DFT results

Task: estimate the r2SCAN+rVV10//rev-vdW-DF2 result for AlCl3 adsorbed on Al-terminated RuAl(100) precovered with 2.5 acac per nm² (1.61 nm² cell, acac: acetylacetonate) (remark: the same calculation in rev-vdW-DF2 missed its lab check on clean surfaces).
Answer: adsorption energy (negative if bound) -3.16 eV

Q: What does HSE06-D3//r2SCAN+rVV10 give for SiH2Cl2 on beta-Si3N4 (10-10) having 4.5 NH2/nm² plus 4.5 NH/nm² (not dissociated, surface concentration 0.76E14 cm-2) (remark: not checked against measurements)?
A: The adsorption energy (negative if bound) is -1.12 eV.

Q: What does RPBE//rev-vdW-DF2 give for SiH3Cl adsorbed on Ni/Si-terminated NiSi(111) precovered with 0.6 iPr-dad per nm² (1.54 nm² cell, iPr-dad: 1,4-diisopropyl-1,4-diazabutadiene) (remark: the same calculation in rev-vdW-DF2 missed its lab check on clean surfaces; an adsorbed state may be short-lived)?
A: The adsorption energy (negative if bound) is 0.10 eV.

Q: What does rev-vdW-DF2 give for Rh(C2H4)2(acac) adsorbed on Rh(111) precovered with 10.2 O per nm² (1.57 nm² cell, acac: acetylacetonate) (remark: this method missed its lab check on clean surfaces; includes a transfer of charge that depends on the cell, and is probably overstated)?
A: The adsorption energy (negative if bound) is -1.48 eV.

Task: estimate the optB88-vdW//rev-vdW-DF2 result for SiF4 on Si-terminated HfSi(210) (b < c < a setting) (remark: the same calculation in rev-vdW-DF2 missed its lab check).
Answer: adsorption energy (negative if bound) -0.45 eV and formation energy (against HF(g), SiH4(g) and H2(g)) -5.81 eV

Task: estimate the rev-vdW-DF2 result for SiH3N(CH3)2 on Si-terminated tetragonal MoSi2(112) with 6.5 preadsorbed Br atoms per nm² (1.24 nm² surface supercell) (remark: this method missed its lab check on clean surfaces; the surface itself rearranges; the layer rearranges into a higher form than its reference, and a lower one may exist; the layer has a lower arrangement that the search missed).
Answer: adsorption energy (negative if bound) -0.46 eV and change in adsorption energy from the clean surface (positive if weaker) 0.82 eV

Q: What does rev-vdW-DF2 give for AlH(CH3)2 adsorbed on Al/Cu-terminated η2-CuAl(001) (axes b < c < a) (remark: this method missed its lab check)?
A: The adsorption energy (negative if bound) is -1.75 eV and the formation energy (against Al(s), CH4(g) and H2(g)) is 0.04 eV.

Q: What does r2SCAN+rVV10//rev-vdW-DF2 give for adsorbed N,N′-dimethylacetamidine on the Co/Si-terminated (110) facet of CoSi2 (HMe-amd: N,N'-dimethylacetamidine) (remark: the same calculation in rev-vdW-DF2 missed its lab check)?
A: The adsorption energy (negative if bound) is -2.12 eV and the formation energy (against CH4(g), NH3(g) and H2(g)) is 3.03 eV.

Q: What does optB88-vdW//rev-vdW-DF2 give for SiH3CH3/C54-TiSi2(111) (Si termination, Cl precoverage 10.3 nm⁻²) (1.36 nm² surface supercell) (remark: the same calculation in rev-vdW-DF2 missed its lab check on clean surfaces; the surface itself rearranges; the layer rearranges into a lower form than its reference; may include a further rebuilding of the surface)?
A: The adsorption energy (negative if bound) is -0.36 eV.

Task: estimate the optB88-vdW//rev-vdW-DF2 result for atomic I adsorbed on Si-terminated NbSi2(10-12) precovered with 6.5 Br per nm² (1.53 nm² cell) (remark: the same calculation in rev-vdW-DF2 missed its lab check on clean surfaces; the surface itself rearranges).
Answer: adsorption energy (negative if bound) -1.99 eV and change in adsorption energy from the clean surface (positive if weaker) 0.79 eV

Q: What does optB88-vdW//rev-vdW-DF2 give for O2 adsorbed on Ru(0001) precovered with 5.9 CH3 per nm² (1.02 nm² cell) (remark: the same calculation in rev-vdW-DF2 missed its lab check on clean surfaces; an adsorbed state may be short-lived)?
A: The adsorption energy (negative if bound) is -2.51 eV.

Task: estimate the r2SCAN+rVV10 result for SiH2Cl2 adsorbed on AlN(10-10), with one F on each top Al and one H on each top N (not dissociated, surface concentration 1.08E14 cm-2) (remark: not checked against measurements; at best metastable, as a reacted form is lower in r2SCAN+rVV10).
Answer: adsorption energy (negative if bound) -0.50 eV

Q: What does r2SCAN+rVV10//rev-vdW-DF2 give for cyclo-C(CH3)CH2CH2CH2CH adsorbed on the Hf/N-terminated HfN(100) surface (remark: the same calculation in rev-vdW-DF2 missed its lab check)?
A: The adsorption energy (negative if bound) is -1.51 eV and the formation energy (against CH4(g) and H2(g)) is 4.43 eV.

Q: What does RPBE-D3//r2SCAN+rVV10 give for acetic acid adsorbed on diamond(111), with one H on each top C atom (not dissociated, surface concentration 1.14E14 cm-2) (remark: not checked against measurements)?
A: The adsorption energy (negative if bound) is -0.26 eV.

Task: estimate the r2SCAN+rVV10//rev-vdW-DF2 result for Ni(iPr-amd)2 adsorbed on Al/Ni-terminated NiAl(110) precovered with 21.9 Ni per nm² (1.64 nm² cell, iPr-amd: N,N'-diisopropylacetamidinate) (remark: the same calculation in rev-vdW-DF2 missed its lab check on clean surfaces; may include the slab's own magnetism).
Answer: adsorption energy (negative if bound) -5.06 eV

Q: What does r2SCAN+rVV10 give for OH adsorbed on the clean α-Al2O3(1-102) surface (not dissociated, surface concentration 0.82E14 cm-2) (remark: not checked against measurements; the gap nearly closes, so it's sensitive to the cell and method)?
A: The adsorption energy (negative if bound) is -1.64 eV.

Task: estimate the ωB97M-V//r2SCAN+rVV10 result for HfCp(NMe2)3 adsorbed on amorphous HfO2 with 6.7 F per nm² (not dissociated, surface concentration 0.84E14 cm-2) (remark: not checked against measurements; one small patch, and a learned potential made the glass; the surface is metastable, as it has a lower form).
Answer: adsorption energy (negative if bound) -2.56 eV

Task: estimate the r2SCAN+rVV10//rev-vdW-DF2 result for adsorbed SiH2F2 on Si-terminated Mo5Si3(110) (remark: the same calculation in rev-vdW-DF2 missed its lab check).
Answer: adsorption energy (negative if bound) -1.39 eV and formation energy (against HF(g), SiH4(g) and H2(g)) -3.99 eV

Q: What does HSE06-D3//r2SCAN+rVV10 give for ZrCl4 adsorbed on GaN(0001), with three Cl for every four top Ga atoms (coverage 0.95 per nm², intact) (remark: not checked against measurements; the slab has an unscreened polarization field; a bond of the surface opens)?
A: The adsorption energy (negative if bound) is -0.78 eV.

Task: estimate the r2SCAN+rVV10//rev-vdW-DF2 result for NH3 on PF3-precovered Ir(111) (2.9 PF3/nm²) (1.03 nm² surface supercell) (remark: the same calculation in rev-vdW-DF2 missed its lab check on clean surfaces).
Answer: adsorption energy (negative if bound) -1.46 eV and change in adsorption energy from the clean surface (positive if weaker) 0.01 eV

Q: What does r2SCAN+rVV10//rev-vdW-DF2 give for SiHCl3 on the Si-terminated (112) surface of tetragonal WSi2 bearing 4.0 N(CH3)2 species per nm² (1.24 nm² surface supercell) (remark: the same calculation in rev-vdW-DF2 missed its lab check on clean surfaces)?
A: The adsorption energy (negative if bound) is -0.39 eV and the change in adsorption energy from the clean surface (positive if weaker) is 0.02 eV.

Task: estimate the RPBE-D3//r2SCAN+rVV10 result for EtSH adsorbed on hydroxylated monoclinic ZrO2(001), with 7.5 bridging OH per nm² (not dissociated, surface concentration 0.93E14 cm-2) (remark: not checked against measurements).
Answer: adsorption energy (negative if bound) -0.70 eV

Q: What does optB88-vdW//rev-vdW-DF2 give for CH3C(CH2)NH2 adsorbate on Al/Cu-terminated θ-phase CuAl2(101) (remark: the same calculation in rev-vdW-DF2 missed its lab check)?
A: The adsorption energy (negative if bound) is -0.98 eV and the formation energy (against CH4(g), NH3(g) and H2(g)) is 2.23 eV.

Task: estimate the r2SCAN+rVV10//rev-vdW-DF2 result for atomic Cl on mixed-terminated (Al/Co) CoAl(110) precovered with 5.5 C2H5 species per nm² (0.91 nm² surface supercell) (remark: the same calculation in rev-vdW-DF2 missed its lab check on clean surfaces; the layer rearranges into a higher form than its reference, and a lower one may exist; the search may have missed a lower arrangement of the layer; the slab's lower magnetic state isn't used).
Answer: adsorption energy (negative if bound) -3.38 eV and change in adsorption energy from the clean surface (positive if weaker) 0.61 eV

Task: estimate the r2SCAN+rVV10//rev-vdW-DF2 result for CoCl2 on the Co/Si-terminated CoSi(100) surface at an initial Si adatom coverage of 13.7 nm⁻² (1.17 nm² surface supercell) (remark: the same calculation in rev-vdW-DF2 missed its lab check on clean surfaces; it may split as it lands; the slab's lower magnetic state isn't used).
Answer: adsorption energy (negative if bound) -3.19 eV and change in adsorption energy from the clean surface (positive if weaker) 0.25 eV

Task: estimate the optB88-vdW//rev-vdW-DF2 result for H2O adsorbed on Mo(110) precovered with 1.1 PhMe per nm² (1.75 nm² surface supercell) (remark: the same calculation in rev-vdW-DF2 missed its lab check on clean surfaces).
Answer: adsorption energy (negative if bound) -0.64 eV

Task: estimate the RPBE-D3//r2SCAN+rVV10 result for DMA on the clean NiO(100) surface (not dissociated, surface concentration 0.73E14 cm-2) (remark: not checked against measurements; no Hubbard U).
Answer: adsorption energy (negative if bound) -1.23 eV

Q: What does ωB97M-V//r2SCAN+rVV10 give for NF3 adsorbed on low-cristobalite SiO2(101) with a surface F density of 4.9 nm⁻² (not dissociated, surface concentration 0.61E14 cm-2) (remark: not checked against measurements)?
A: The adsorption energy (negative if bound) is -0.21 eV.

Q: What does r2SCAN+rVV10//rev-vdW-DF2 give for MoO2Br2 on N(CH3)2-covered, Si-terminated Mo3Si(110) (N(CH3)2 coverage 3.7 nm⁻²) (1.35 nm² surface supercell) (remark: the same calculation in rev-vdW-DF2 missed its lab check on clean surfaces; the layer rearranges into a higher form than its reference, and a lower one may exist; the search may have missed a lower arrangement of the layer)?
A: The adsorption energy (negative if bound) is -3.19 eV.

Task: estimate the vdW-DF2 result for OH adsorbed on Cu(100) with 0.5 ML Cl in fourfold hollow sites, c(2×2) (not dissociated, surface concentration 0.99E14 cm-2) (remark: not checked against measurements).
Answer: adsorption energy (negative if bound) -2.33 eV

Task: estimate the r2SCAN+rVV10 result for MoO2Cl2 on Ge(110) whose top Ge atoms each carry one H (not dissociated, surface concentration 0.74E14 cm-2) (remark: not checked against measurements).
Answer: adsorption energy (negative if bound) -0.37 eV

Q: What does ωB97M-V//r2SCAN+rVV10 give for RuO4 adsorbate on the (110) face of fluorinated rutile TiO2, 5.2 terminal F/nm² and 5.2 bridging F/nm² (not dissociated, surface concentration 0.87E14 cm-2) (remark: not checked against measurements; depends on the slab's thickness; the surface is metastable, as it has a lower form)?
A: The adsorption energy (negative if bound) is -0.36 eV.